Calculated properties

single Zn adatom on a free-standing pristine 1T-PtSe₂ monolayer / HSE06+rVV10 on r2SCAN+rVV10 geometries (remark: not checked against measurements; a trap on the path costs more to leave) / through-sheet diffusion barrier from where the atom lands 1.62 eV
CF₄ on β-Si₃N₄(0001) with 6.0 F and 6.0 NH per nm², non-dissociative adsorption, θ = 0.67 nm⁻² / r2SCAN+rVV10 (remark: not checked against measurements) / adsorption energy (negative if bound) -0.28 eV
substitutional gadolinium at the Hf site in the 180° polarization domain wall lying on (100) in Pca2_1 Hf₀.₅Zr₀.₅O₂, tetragonal pattern unchanged across the wall, polar layers unshifted, cations ordered in alternating planes ⊥ c, charge q = -1, defect position (0, 0, 0) in nonpolar parent-cell coordinates, wall area 51 Å²/defect, non-crossing wall motion (each O stays in its own cation tetrahedron) / HSE06 on r2SCAN+rVV10 geometries (remark: not checked against measurements; depends on the cell's width) / intrinsic domain-wall motion barrier (no defect) for the same wall area 0.297 eV
zincblende gallium arsenide, Au(Ga), dopant-favourable growth limit, (Δμ_Au, Δμ_Ga) = (0, -0.83) eV with respect to the elements / r2SCAN with HSE06 band edges (remark: a lower state may be missing; not checked against measurements) / defect formation energy of the 0 charge state for EF at the valence band edge 1.50 eV
Si(100)-(2×1) with every dimer capped by one OH and one H, the OH groups aligned on one side of the row, surface O atom (bonded to H and Si, and to Al of the adsorbate; donating an H bond to O; level with the adsorbate-free surface's top heavy atom) beside intact adsorbed AlHMe2, θ = 0.85 nm⁻² / r2SCAN+rVV10 / bond distance R(O–H) 0.98 Å / bond distance R(O–Si) 1.73 Å / substrate–adsorbate bond distance d(O–Al) 1.93 Å / d(H···O) of the donated H-bond 2.02 Å
Al(Me-amd)(CH₃)₂ on IrAl(110), mixed Al/Ir termination, Me-amd: N,N'-dimethylacetamidinate / detailed balance with unit sticking on optB88-vdW//rev-vdW-DF2 (remark: the same calculation in rev-vdW-DF2 missed its lab check on binding energies) / log10 of the desorption rate constant in s⁻¹ at 200 °C 1.1 / log10 of the desorption rate constant in s⁻¹ at 300 °C 4.6 / log10 of the desorption rate constant in s⁻¹ at 400 °C 7.1
bare TiN(100) slab, reaction RuCp2 → C10H9Ru* + H* (by C-H scission, with the H going to the surface's N; RuCp2 = bis(cyclopentadienyl)ruthenium) at a full inhibitor layer of 3-hexyne (bound by hexyne → C6H9* + ½ H2; 2.8 per nm²), 1.78 nm² surface unit cell, gas-phase pressure of 10 Pa / transition-state theory on optB88-vdW//r2SCAN+rVV10 (remark: not checked against measurements; a spectator ligand has slipped on or left its metal; an unconfirmed saddle; its electronic state is in doubt; with estimated vibrations) / log10 of the surface reaction rate constant relative to the adsorbed state, k in s⁻¹, T = 250 °C -18.3
HZO (HfZrO₄) (Pc, no. 7), Ti(Hf), polar orthorhombic phase, Hf and Zr in alternate (001) planes, charge -1, spin 1/2, about C1 symmetry, nucleus: Hf with 7 O at 2.04 to 2.30 Å, 3.75 Å from the atom with the most spin / PBEsol on HSE06 geometries / net unpaired spin inside the atomic Voronoi polyhedron 0.003 electrons
the reaction CHCOH* → COH* + CH* on Ni(111) / r2SCAN+rVV10//rev-vdW-DF2 (remark: the same calculation in rev-vdW-DF2 missed its lab check) / Ea from the adsorbed reactant 1.05 eV / energy of the activated complex relative to the reactant in the gas phase -2.40 eV
amorphous In-Ga-Zn oxide (In:Ga:Zn = 3:1:2), In atom (with a share of the trapped electrons; neighbours O at 2.12, 2.15, 2.27 and 2.39 Å; nearest metal In at 2.96 Å; 1.67 Å from the defect) at an O vacancy (charge 0; the missing O was bonded to 2 In and 1 Ga; nearest metals In at 1.7 Å, In at 1.9 Å, Ga at 2.3 Å, In at 3.3 Å and In at 3.7 Å) / LAK ΔSCF on r2SCAN geometries (remark: not checked against measurements; a learned potential made the glass; it may ionize in a larger cell) / ΔEB(In 3d) with respect to the pristine-film In average -0.68 eV
the gas-phase ion-pair formation e⁻ + H2CN → HCN⁺ + H⁻ + e⁻, parent molecule: methaniminyl radical / PBE0-D3(BJ)//ωB97X-D3(BJ) (remark: not checked against measurements) / thermodynamic threshold energy at 0 K 14.12 eV
RuCl₂(CO)₂ adsorbed on N-precovered Ru(0001) with 5.9 N atoms per nm², A = 1.02 nm² / r2SCAN+rVV10//rev-vdW-DF2 (remark: the same calculation in rev-vdW-DF2 missed its lab check on clean surfaces) / formation energy (reference states: Ru(s), CH₄(g), H₂O(g), HCl(g), H₂(g)) 1.62 eV / adsorption energy relative to that on the clean surface (positive = destabilized) 1.82 eV
amorphous SiO₂ with 4.1 OH/nm², reaction O-[C4H12NSi]* + MoF6 → O-MoF5* + [C4H12NSi]F at a full inhibitor layer of bis(dimethylamino)dimethylsilane (bound by SiMe2(NMe2)2 + H* → SiC4H12N* + C2H7N; 2.1 per nm²), less one molecule per cell,, supercell area of 1.45 nm² / r2SCAN+rVV10 (remark: its electronic state is in doubt; one patch of a glass that a learned potential made; the reference layer relaxed to a lower form; the slab has a lower form) / Bader partial charge on the reacting O atom in the transition-state structure -1.52 e / Bader partial charge on the reacting Si atom in the transition-state structure 3.09 e / Bader partial charge on the reacting Mo atom in the transition-state structure 3.13 e / Bader partial charge on the reacting F atom in the transition-state structure -0.74 e
sapphire (alumina), Hᵢ-Oᵢ associate, energetically preferred configuration in each charge state / DD-r2SCAN (remark: not checked against measurements) / lowest eigenvalue of the elastic dipole tensor in charge state -1, with the Fermi level at the VBM (positive for lattice expansion) 11.2 eV / median eigenvalue of Pij for q = -1 and EF = Ev (positive = lattice expansion) 18.3 eV / highest principal component of the elastic dipole tensor, P_max (charge state -1, Fermi level at the valence band maximum, positive for expansion of the host) 34.7 eV
reaction 2 Ni(CH2CHCH2)2(g) + 3 Al(CH3)3(g) → Ni2Al3(s) + 21/2 C2H2(g) + 13 H2(g) / ωB97M-V with measured sublimation enthalpies and rev-vdW-DF2's formation energy of the solid (remark: this method missed its lab check) / reaction enthalpy at 298 K 19.95 eV
the gas-phase dissociative ionization e⁻ + Se(SH) → Se + SH⁺ + 2 e⁻ / CCSD(T)//ωB97X-D3(BJ) (remark: not checked against measurements) / thermodynamic threshold energy at 0 K 12.94 eV
reaction Mo((CH3)3CN)* → Mo(CH3C(CH2)(CH3)N)* + H* on Si-terminated Mo5Si3(110) / RPBE//rev-vdW-DF2 / Ea from the adsorbed reactant 1.97 eV
intralayer interstitial H in free-standing monolayer ZrS₂ (1T phase) / hybrid DFT (HSE06) / equilibrium charge state at midgap 1 e / highest thermodynamically stable charge state 1 e / minimum stable charge state -1 e
hydroxylated monoclinic HfO₂(1̄11) surface with terminal and bridging OH densities of 2.3 and 2.3 nm⁻², respectively, reaction O-H* + Si2Cl6 → O-Si(SiCl3)Cl2* + HCl (first ligand exchange; SiCl3 = trichlorosilyl), surface supercell of 1.31 nm² / r2SCAN+rVV10 / zero-point vibrational energy (ZPVE) correction to the adsorption energy of the reactant before it reacts 0.05 eV / change in the reaction energy on including ZPE, for separated reactants going to separated products -0.10 eV
Si at the coincidence interface of Ir(111) with Si-terminated 3C-SiC(111), interfacial solute density of one atom per 0.77 nm², 4:3 surface cells in coincidence at 30°, SiC side strained by 1.9% and 1.9% / DFT (PBEsol) (remark: the same calculation in r2SCAN missed its lab check; an idealized interface, with no sites tried inside the SiC; the conductor would break within itself first; includes a transfer of charge that parted faces wouldn't have) / solute-induced change in the work of separation per solute atom in the Rice-Wang model, solute on the SiC side after fracture (negative = embrittling) -0.29 eV
perovskite modification of BaTiO₃, (111) film at 0% biaxial strain, space group Cm, pseudocubic axes a ≤ b ≤ c / DFT (PBEsol) (remark: not checked against measurements; functionals give different space groups) / a-axis lattice constant 3.980 Å / cell parameter along the b axis 3.994 Å / c-axis lattice constant 3.994 Å / formula unit volume Vfu 63.50 Å3 / mean metal–anion–metal bridging angle between octahedra 172.5 degrees / maximum deviation of the cell angles from 90° 0.1 degrees
bare W(110), reaction Si(nPr)Cl3 → SiC3H7Cl* + Cl* + Cl* (in which further bonds part too; Si(nPr)Cl3 = trichloro(propyl)silane), 1.13 nm² cell / RPBE//r2SCAN+rVV10 (remark: not checked against measurements; other bonds change too) / ΔEr for forming the adsorbed products from the non-interacting reactants, with the surface annealed -1.78 eV
a-InGaZnO₄ obtained at a quenching rate of 270 K ps⁻¹, In atom (bonded to 5 O at 2.09 to 2.20 Å), sample 6, generated by quenching, no defect introduced / DFT (r2SCAN) (remark: such values missed their lab check, which had only other elements; a learned potential made the glass) / ¹¹⁵In NMR quadrupolar coupling parameter C_Q 175 MHz / asymmetry parameter of the nuclear quadrupole interaction 0.63
Ir (Fm-3m), F trapped at a vacancy, F next to 9 Ir, including the vacancy's formation, F taken from HF with release of H2 / RPBE on rescaled r2SCAN geometries (remark: not checked against measurements) / dissolution energy neglecting zero-point vibrations 4.71 eV / dissolution energy with r2SCAN zero-point correction 4.64 eV